optB88-vdW//rev-vdW-DF2 gives a SiCl4 surface species on C54-TiSi2(131) with Si and Ti in the outermost layer (axis lengths a < b < c) (remark: the same calculation in rev-vdW-DF2 missed its lab check on binding energies) a free energy of adsorption with harmonic vibrational contributions at 200 °C and 10 Pa of 0.29 eV, a free energy of adsorption with harmonic vibrational contributions at 300 °C and 10 Pa of 0.53 eV and a free energy of adsorption with harmonic vibrational contributions at 400 °C and 10 Pa of 0.76 eV.
BEEF-vdW on rev-vdW-DF2 geometries gives an ordered monolayer of the thiol C8H18S (R-SH → RS* + H*, R = octyl, H* on a surface anion) on bare m-HfO2(001) surface (remark: not checked against measurements; a small difference, which magnifies errors; at one density or more, includes a rearrangement of the surface) an incremental reaction energy per added molecule (2.53 → 3.79 nm⁻², negative if exothermic) of -1.0 eV.
r2SCAN+rVV10//rev-vdW-DF2 predicts that CH3C(CH)OH* → CH3C(C)OH* + H* on Ru(0001) (remark: the same calculation in rev-vdW-DF2 missed its lab check) has an intrinsic activation energy of the surface step, from the adsorbed reactant of 0.28 eV.
BEEF-vdW on rescaled rev-vdW-DF2 geometries predicts that In in place of one Mo atom 5.0 Å below the Si-terminated tetragonal MoSi2(112) surface (remark: the same calculation in rev-vdW-DF2 missed its lab check on pure metals) has a reaction energy of In-for-Mo substitution by InH3 gas, with 3/2 H2(g) and solid Mo as by-products of 2.74 eV.
transition-state theory on rev-vdW-DF2//r2SCAN+rVV10 predicts that MoCl5 adsorbed on a full inhibitor layer of bis(dimethylamino)dimethylsilane (bound by SiMe2(NMe2)2 + H* → SiC4H12N* + C2H7N; 1.9 per nm²), less one molecule per cell, on disordered RuO2 layer on Ru(0001), with 3.8 OH per nm² (a model of ruthenium's native oxide) (1.57 nm² cell) (remark: not checked against measurements; its electronic state is in doubt; one patch of a glass that a learned potential made; with estimated vibrations) has an E_a(molecular desorption, 400 °C) in the Arrhenius rate law of 2.65 eV, a 250 °C rate constant for desorption as the intact molecule, as log10(k/s⁻¹) of -6.5, a 400 °C rate constant for desorption as the intact molecule, as log10(k/s⁻¹) of -0.8 and a 550 °C rate constant for desorption as the intact molecule, as log10(k/s⁻¹) of 2.8.
rev-vdW-DF2 predicts that the reaction Ru(acac)(CO)2* → Ru(CO)2* + acac* on Al-terminated RuAl(100) (acac: acetylacetonate) (remark: this method puts whole depositions too far uphill) has an energy change of the surface reaction, each species adsorbed on its own of -0.17 eV.
r2SCAN + Landauer transport gives the Σ53 (950)[001] symmetric tilt grain boundary in fcc Cu (remark: this method missed its lab check) a RA of 0.138 fΩ m², a mean electron reflection probability of 13.8 % and a Landauer conductance divided by cross-sectional area of 1.000 ×10¹⁵ S/m².
r2SCAN+rVV10 predicts that wurtzite Al0.75Sc0.25N with Ga on 16.7% of the cation sites (stress-free, one quasi-random Al28Sc12Ga8N48 cell, lowest unconstrained path found for polarization reversal in 48 formula units) has an average volume per cation in the transition-state structure of 23.18 Å³, a lattice parameter ratio c/a of the transition-state structure of 1.568 and a computed energy band gap (at the transition state) of 3.33 eV.
r2SCAN+rVV10 gives a vacuum-separated Hf0.5Zr0.5O2 (001) slab containing 6 cation layers and constructed from the monoclinic structure (space group P21/c) (3 H2O adsorbed on each side of the slab per 27 Å² cell, alternating Hf and Zr cation planes) (remark: not checked against measurements; some molecules are loosely bound and turn easily; sensitive to the arrangement of H) a mean d(M–O_2c) on the lower-E_vac face of 2.01 Å, a ⟨q_Bader⟩ of O bound to 2 cations at the lower-E_vac surface of -1.28 e, a mean d(M–O_3c) on the lower-E_vac face of 2.10 Å, a ⟨q_Bader⟩ of O bound to 3 cations at the lower-E_vac surface of -1.31 e, a mean bond length of OH with 2 nearest-neighbour cations at the face of lower vacuum energy of 2.21 Å and a mean q_Bader of OH bound to 2 cations (face with lower E_vac) of -0.70 e.
r²SCAN predicts that an O atom (bonded to 2 Ga and 1 Zn at 1.82 to 2.03 Å) (the lower in coupling of 2 such) in reduced-density amorphous InGaZnO4 (ρ = 5.53 g cm⁻³) (no defects, quench #8) (remark: such values missed their lab check; a learned potential made the glass) has a ¹⁷O quadrupolar coupling constant C_Q of 5.09 MHz and an asymmetry parameter η of the electric field gradient tensor of 0.45.
PBEsol gives planar-constrained hexagonal h-GaN with 50% of the cations replaced by Lu (zero pressure, one Ga24Lu24N48 SQS) (remark: not checked against measurements) a total energy difference with respect to the wurtzite phase of 115.3 meV per formula unit.
RPBE//r2SCAN+rVV10 gives the reaction Al* + 3 F* + Hhfac(g) → Al vacancy + AlF2(hfac)(g) + HF(g) at a top Al atom (originally bonded to 3 O and 3 F) on fluorinated α-Al2O3(0001), with 15.3 F per nm² (1.37 nm² cell) (remark: r2SCAN+rVV10 missed its lab check on which materials etch) an energy of the overall reaction per atom removed of 1.80 eV.
harmonic transition-state theory on r2SCAN+rVV10//rev-vdW-DF2 gives the Al-terminated γ-TiAl(110) surface reaction TiF4* + Al(CH3CH(CH2)CH3)3* → TiF3* + Al(CH3CH(CH2)CH3)3F* (remark: the same calculation in rev-vdW-DF2 missed its lab check on barriers; the energy of spin polarization is rev-vdW-DF2's; a lower path, on which other bonds change too, may exist; a much lower path may exist; the slab's lower magnetic state isn't used; further bonds break past the saddle) a log10 of the site-normalized backward rate constant in s⁻¹ at unit coverages, 300 °C of -4.3.
PBEsol on HSE06 geometries gives N substituting for O complexed with Al substituting for Si in α-quartz SiO2 (charge 0, spin 1, about C1 symmetry, nucleus: N with 1 Si at 1.77 Å and 1 Al at 1.93 Å, part of the defect and with the most spin) a ¹⁴N Fermi contact hyperfine constant of 17.1 MHz, a dipolar hyperfine coupling T of ¹⁴N (A∥ = A_iso + 2T) of -19.9 MHz, an e²Qq/h (¹⁴N) of -4.65 MHz and a net unpaired spin inside the atomic Voronoi polyhedron of 1.658 electrons.
HSE06-D3//r2SCAN+rVV10 gives AlMe3 on Br-terminated Si(100)-(2×1) with one Br per dimer atom (molecular adsorbate, areal density 0.85 nm⁻²) (remark: not checked against measurements; at best metastable, as a reacted form is lower in r2SCAN+rVV10) an adsorption energy with respect to half a free trimethylaluminum dimer of 0.03 eV.
r2SCAN+rVV10 predicts that a 3-atom Ru cluster on bare β-Mo2N(001) (best structure from the search, no reaction with the substrate) (remark: this method missed its lab check; rests on an intact structure that is metastable against reacting with the surface; the slab's magnetism may be an artefact) has a binding energy per atom relative to isolated adatoms (positive = bound) of 0.15 eV, an adatom detachment energy (one atom, final state an isolated adatom) of 0.61 eV, a per-atom energy with the bulk metal as zero of 1.47 eV and a per-atom atomisation energy of the adsorbed cluster into gas-phase atoms, leaving the clean slab of 5.20 eV.